r2SCAN gives an In atom (neighbours O at 2.10, 2.10, 2.21 and 2.21 Å; H at 1.85 Å; nearest metal Ga at 3.18 Å; 1.85 Å from the defect) at an O vacancy holding one H (charge +1; as H on metal; the missing O was bonded to 3 Ga; nearest metals Ga at 1.6 Å, Ga at 2.1 Å, Ga at 2.7 Å, Ga at 2.8 Å and In at 3.3 Å) in amorphous InGaZnO₄ quenched at 3 K/ps (remark: such values missed their lab check, which had only other elements; a learned potential made the glass; includes a lasting rearrangement of the glass) a C_Q (e²qQ/h) of ¹¹⁵In of -182 MHz and an EFG tensor asymmetry of 0.81.